First-principles data

* anatase TiO2 with 1 La for Ti and 1 P for Ti in 8 formula units, lowest arrangement found, stress-free, space group P1, the ideal anatase cell's axes a ≤ b, single domain at 0 K and fixed strain: DFT-LDA (remark: the same calculation in r2SCAN+rVV10 missed its lab check; the anatase cell is probably only metastable; the anatase cell is partly reconstructed) smallest eigenvalue of the static dielectric tensor 19.5, intermediate principal value of the static permittivity tensor 25.6, maximum principal static relative permittivity 31.9
* Sn-substituted perovskite CaTiO<sub>3</sub> (2 Sn on Ti sites per 8 formula units), single-domain crystal at 0 K modeled by one zero-stress SQS, strain held fixed, space group P21, pseudocubic lattice constants a ≤ b ≤ c: DFT-LDA (remark: the same calculation in r2SCAN+rVV10 missed its lab check; functionals disagree over twofold along one direction; the cell is polar, so this may be a frozen ferroelectric's response; r2SCAN+rVV10 overestimates undoped CaTiO3's permittivity) smallest eigenvalue of the static dielectric tensor 164, intermediate principal value of the static permittivity tensor 202, maximum principal static relative permittivity 403
* Hf-substituted perovskite SrTiO<sub>3</sub> (5 Hf on Ti sites per 8 formula units), single-domain crystal at 0 K modeled by one zero-stress SQS, strain held fixed, space group P1, pseudocubic lattice constants a ≤ b ≤ c: r2SCAN+rVV10 with PBEsol's Born charges and ε∞ (remark: this method missed its lab check; the cell is polar, so this may be a frozen ferroelectric's response; omits the quantum motion that keeps real SrTiO3 non-polar) smallest eigenvalue of the static dielectric tensor 37.8, intermediate principal value of the static permittivity tensor 39.4, maximum principal static relative permittivity 57.5
* Ta-substituted anatase TiO<sub>2</sub> with 4 of the Ti atoms replaced and 1 removed in every 16 formula units, most stable configuration found, cell and ions fully relaxed, C2 symmetry, ideal anatase axes (a ≤ b), single-domain response at fixed strain, T = 0 K: GGA-PBEsol (remark: the same calculation in r2SCAN+rVV10 missed its lab check; a very soft mode makes the permittivity uncertain along one axis; functionals disagree over twofold along one direction; functionals disagree on whether it's polar) smallest eigenvalue of the static dielectric tensor 24.9, intermediate principal value of the static permittivity tensor 177, maximum principal static relative permittivity 209
* anatase cell of 8 TiO<sub>2</sub> units with 2 Al and 2 Ta occupying Ti positions, most stable configuration found, cell and ions fully relaxed, C222 symmetry, ideal anatase axes (a ≤ b), single-domain response at fixed strain, T = 0 K: DFT-LDA (remark: the same calculation in r2SCAN+rVV10 missed its lab check) smallest eigenvalue of the static dielectric tensor 19.3, intermediate principal value of the static permittivity tensor 27.5, maximum principal static relative permittivity 31.2
* rutile TiO2, (110) film at -1% biaxial strain, space group Imma, the ideal rutile cell's axes a ≤ b, single domain at 0 K and fixed strain: GGA-PBEsol (remark: the same calculation in r2SCAN+rVV10 missed its lab check; undoped rutile TiO2 comes out much too soft) smallest eigenvalue of the static dielectric tensor 111, intermediate principal value of the static permittivity tensor 171, maximum principal static relative permittivity 280
* CaTiO<sub>3</sub> with the perovskite structure, (110) epilayer, biaxial strain 0%, SG P-1, pseudocubic a ≤ b, single domain, T = 0 K, const. strain: GGA-PBEsol (remark: the same calculation in r2SCAN+rVV10 missed its lab check; a very soft mode makes the permittivity uncertain normal to the film; functionals disagree over twofold along one direction; r2SCAN+rVV10 overestimates undoped CaTiO3's permittivity) smallest eigenvalue of the static dielectric tensor 439, intermediate principal value of the static permittivity tensor 670, maximum principal static relative permittivity 2800
* scandium-doped TiO<sub>2</sub> anatase (4 Sc in place of titanium and 2 vacant oxygen sites in 8 formula units), lowest-energy configuration found, relaxed to zero stress, space group C2/m, parent anatase axes with a ≤ b, single domain at 0 K and constant strain: DFT-LDA (remark: the same calculation in r2SCAN+rVV10 missed its lab check; the anatase cell is partly reconstructed) smallest eigenvalue of the static dielectric tensor 12.6, intermediate principal value of the static permittivity tensor 13.5, maximum principal static relative permittivity 20.0
* rutile TiO<sub>2</sub> supercell (16 formula units) containing 1 oxygen vacancy and 2 Sc substituting for Ti, minimum-energy configuration among those tried, relaxed to σ = 0, SG P1, ideal rutile axes a ≤ b, one domain, 0 K, constant strain: GGA-PBEsol (remark: the same calculation in r2SCAN+rVV10 missed its lab check; the rutile cell can't hold a distortion that may lower it; a very soft mode makes the permittivity uncertain along one axis; the cell is polar, so this may be a frozen ferroelectric's response; undoped rutile TiO2 comes out much too soft) smallest eigenvalue of the static dielectric tensor 37.7, intermediate principal value of the static permittivity tensor 105, maximum principal static relative permittivity 361
* coherent rutile TiO<sub>2</sub>/GeO<sub>2</sub> multilayer with periodic (101) stacking, 2/1 periodicity in cation planes, lattice fixed at its zero-stress parameters, space group P21/c, directions as in ideal rutile, single domain at T = 0 K: r2SCAN+rVV10 with PBEsol's Born charges and ε∞ (remark: this method missed its lab check; undoped rutile TiO2 comes out much too soft) smallest eigenvalue of the static dielectric tensor 34.9, intermediate principal value of the static permittivity tensor 37.8, maximum principal static relative permittivity 47.8
* LaGaO<sub>3</sub> with the perovskite structure, Pnma symmetry, zero-stress reference cell, pseudo-cubic basis c ≥ b ≥ a, single domain, fixed-cell response at 0 K: GGA-PBEsol smallest eigenvalue of the static dielectric tensor 25.6, intermediate principal value of the static permittivity tensor 25.8, maximum principal static relative permittivity 29.8
* a (110) superlattice of rock-salt MgO and BeO, 3 and 1 cation planes in turn, stress-free, space group Pm, pseudocubic axes a ≤ b, single domain at 0 K and fixed strain: DFT-LDA (remark: not checked against measurements; r2SCAN+rVV10 misses the rise in permittivity seen in real (Be,Mg)O films) smallest eigenvalue of the static dielectric tensor 8.06, intermediate principal value of the static permittivity tensor 8.60, maximum principal static relative permittivity 10.5
* rutile TiO<sub>2</sub> with 1 Ti replaced by Al and 1 O by F in a supercell of 8 formula units, single-domain epitaxial (001) film at 0 K, biaxial strain of -2%, fixed cell, most stable of the arrangements tested, Cm phase, ideal rutile frame with a ≤ b: GGA-PBEsol (remark: the same calculation in r2SCAN+rVV10 missed its lab check; undoped rutile TiO2 comes out much too soft) smallest eigenvalue of the static dielectric tensor 71.0, intermediate principal value of the static permittivity tensor 98.1, maximum principal static relative permittivity 136
* Ba-doped rutile TiO<sub>2</sub> with 1 Ba replacing Ti and 2 interstitial H per 16 formula units, minimum-energy configuration among those tried, relaxed to σ = 0, SG P1, ideal rutile axes a ≤ b, one domain, 0 K, constant strain: r2SCAN+rVV10 with PBEsol's Born charges and ε∞ (remark: this method missed its lab check; the rutile cell is partly reconstructed; the rutile cell can't hold a distortion that may lower it; the cell is polar, so this may be a frozen ferroelectric's response; undoped rutile TiO2 comes out much too soft) smallest eigenvalue of the static dielectric tensor 49.3, intermediate principal value of the static permittivity tensor 105, maximum principal static relative permittivity 160
* TiO<sub>2</sub> (rutile, 8 f.u.) with Mg-for-Ti substitution (×1) and interstitial Mg (×1), minimum-energy configuration among those tried, relaxed to σ = 0, SG P1, ideal rutile axes a ≤ b, one domain, 0 K, constant strain: r2SCAN+rVV10 with PBEsol's Born charges and ε∞ (remark: this method missed its lab check; undoped rutile TiO2 comes out much too soft) smallest eigenvalue of the static dielectric tensor 13.3, intermediate principal value of the static permittivity tensor 47.4, maximum principal static relative permittivity 61.8
* TiO<sub>2</sub> in the rutile structure, (110) film strained 50% of the way to the lattice of MoO2, space group Imma, the ideal rutile cell's axes a ≤ b, single domain at 0 K and fixed strain: DFT-LDA (remark: the same calculation in r2SCAN+rVV10 missed its lab check; undoped rutile TiO2 comes out much too soft) smallest eigenvalue of the static dielectric tensor 89.5, intermediate principal value of the static permittivity tensor 91.9, maximum principal static relative permittivity 171
* RP Sr<sub>2</sub>TiO<sub>4</sub>, (001) film clamped to the lattice of SrMoO3, space group Fmm2, the ideal Ruddlesden-Popper cell's axes a ≤ b, single domain at 0 K and fixed strain: DFT-LDA (remark: the same calculation in r2SCAN+rVV10 missed its lab check; functionals disagree on how polar it is; the cell is polar, so this may be a frozen ferroelectric's response; its symmetry isn't settled) smallest eigenvalue of the static dielectric tensor 16.7, intermediate principal value of the static permittivity tensor 1230, maximum principal static relative permittivity 3360
* perovskite SrTiO3, (001) film clamped to the lattice of SrMoO3, space group Ima2, pseudocubic axes a ≤ b, single domain at 0 K and fixed strain: GGA-PBEsol (remark: the same calculation in r2SCAN+rVV10 missed its lab check; the cell is polar, so this may be a frozen ferroelectric's response; omits the quantum motion that keeps real SrTiO3 non-polar) smallest eigenvalue of the static dielectric tensor 50.2, intermediate principal value of the static permittivity tensor 117, maximum principal static relative permittivity 145
* RP Sr<sub>3</sub>Zr<sub>2</sub>O<sub>7</sub>, (001) film at -2% biaxial strain, space group Cmc21, the ideal Ruddlesden-Popper cell's axes a ≤ b, single domain at 0 K and fixed strain: r2SCAN+rVV10 with PBEsol's Born charges and ε∞ (remark: not checked against measurements) smallest eigenvalue of the static dielectric tensor 19.1, intermediate principal value of the static permittivity tensor 27.6, maximum principal static relative permittivity 33.5
* rutile TiO<sub>2</sub> supercell (8 formula units) containing 1 oxygen vacancy and 2 La substituting for Ti, most stable arrangement found, (001)-oriented film, +2% in-plane biaxial strain, P1 symmetry, axes of the ideal rutile cell, a ≤ b, monodomain, clamped-cell response at 0 K: r2SCAN+rVV10 with PBEsol's Born charges and ε∞ (remark: this method missed its lab check; the rutile cell is partly reconstructed; undoped rutile TiO2 comes out much too soft) smallest eigenvalue of the static dielectric tensor 13.1, intermediate principal value of the static permittivity tensor 29.8, maximum principal static relative permittivity 45.6
* SrTiO<sub>3</sub> perovskite containing 1 strontium vacancy and 1 oxygen vacancy per 8 formula units, lowest arrangement found, stress-free, space group Amm2, pseudocubic axes a ≤ b ≤ c, single domain at 0 K and fixed strain: DFT-LDA (remark: the same calculation in r2SCAN+rVV10 missed its lab check; functionals disagree on whether it's polar; the cell is polar, so this may be a frozen ferroelectric's response; omits the quantum motion that keeps real SrTiO3 non-polar) smallest eigenvalue of the static dielectric tensor 77.1, intermediate principal value of the static permittivity tensor 92.6, maximum principal static relative permittivity 311
* perovskite BaTiO3 with 7 Zr for Ti in 8 formula units, one quasi-random cell, stress-free, space group P1, pseudocubic axes a ≤ b ≤ c, single domain at 0 K and fixed strain: r2SCAN+rVV10 with PBEsol's Born charges and ε∞ (remark: this method missed its lab check; functionals disagree on whether it's polar; the cell is polar, so this may be a frozen ferroelectric's response; its symmetry isn't settled) smallest eigenvalue of the static dielectric tensor 107, intermediate principal value of the static permittivity tensor 144, maximum principal static relative permittivity 151
* a (101) superlattice of rutile TiO2 and SiO2, 1 and 1 cation planes in turn, stress-free, space group P21, the ideal rutile cell's axes, single domain at 0 K and fixed strain: GGA-PBEsol (remark: the same calculation in r2SCAN+rVV10 missed its lab check; the cell is polar, so this may be a frozen ferroelectric's response; undoped rutile TiO2 comes out much too soft) smallest eigenvalue of the static dielectric tensor 28.2, intermediate principal value of the static permittivity tensor 56.8, maximum principal static relative permittivity 62.7
* rutile-type TiO<sub>2</sub> with 1 Si substituted for Ti per 8 formula units, (101) epi layer, fully strained to MoO<sub>2</sub>, sp. gr. P1, ideal rutile a, b, c axes, single domain at 0 K, fixed-strain boundary conditions: DFT-LDA (remark: the same calculation in r2SCAN+rVV10 missed its lab check; the cell is polar, so this may be a frozen ferroelectric's response; undoped rutile TiO2 comes out much too soft) smallest eigenvalue of the static dielectric tensor 53.0, intermediate principal value of the static permittivity tensor 80.7, maximum principal static relative permittivity 132